Q: What does HSE06 hybrid DFT give for trigonal BiLa3Se2(10-10) surface (P-3m1) (thickness t = 3.8 Å) (remark: doubtful)?
A: The electron affinity is 3.67 eV.

In the lab, Al2O3 (phase not stated) shows an electron affinity of 1.35 eV.
Task: estimate the DFT (PBEsol) result for hexagonal Al2O3(10-10) surface (P6_3/mmc) (thickness t = 7.8 Å).
Answer: electron affinity 3.53 eV

Task: estimate the vdW-DF3-opt2 result for trigonal AlSiO3(10-10) surface (P-31m) (thickness t = 8.2 Å).
Answer: electron affinity 2.54 eV

Q: What does HSE06 hybrid DFT give for monoclinic ZrTl4Te4(110) surface (C2/m) (thickness t = 12.1 Å)?
A: The electron affinity is 3.48 eV.

Q: What does DFT-LDA give for rhombohedral AlGaP2(11-20) surface (R-3m) (thickness t = 9.6 Å)?
A: The electron affinity is 4.51 eV.

Q: What does HISS give for trigonal AlGa2InP4(11-20) surface (P3m1) (thickness t = 3.9 Å)?
A: The electron affinity is 3.53 eV.

Q: What does N12-SX give for the (100) surface of CsAlH2 (Cmcm) (11.9 Å film)?
A: The electron affinity is 1.48 eV.

Task: estimate the vdW-DF3-opt1 result for a 2D sheet of trigonal Li2TeCl6 (P-31m) (N = 2 layers).
Answer: electron affinity 4.49 eV

Task: estimate the HSE06 hybrid DFT result for rhombohedral SrBaSeTe(11-20) surface (R3m) (thickness t = 11.6 Å).
Answer: electron affinity 2.11 eV

Task: estimate the r2SCAN meta-GGA result for monoclinic ZrMnSrN3(110) surface (P2_1/m) (thickness t = 9.0 Å) (remark: doubtful).
Answer: electron affinity 2.74 eV

Task: estimate the r2SCAN+D3(BJ) result for orthorhombic Zn3Sr2O5(010) surface (Immm) (thickness t = 8.4 Å).
Answer: electron affinity 2.56 eV

Q: What does DFT (PBEsol) give for the (100) surface of Cs2AuH5 (I4mm) (12.4 Å film)?
A: The electron affinity is 1.73 eV.

Q: What does DFT-LDA give for hexagonal ScSH(11-20) surface (P-6m2) (thickness t = 6.9 Å)?
A: The electron affinity is 4.12 eV.

Task: estimate the HSE06 hybrid DFT result for orthorhombic CdBeSe2(100) surface (Pna2_1) (thickness t = 16.8 Å).
Answer: electron affinity 3.51 eV

Experiment gives AgBr (Fm-3m) an electron affinity of 3.5 eV (p-type).
Q: What does DFT-LDA give for rock-salt AgBr(001) surface (thickness t = 14.2 Å)?
A: The electron affinity is 5.22 eV.

Q: What does DFT (PBEsol) give for tetragonal TaZrAlO6(100) surface (P4_2nm) (thickness t = 4.7 Å)?
A: The electron affinity is 3.93 eV.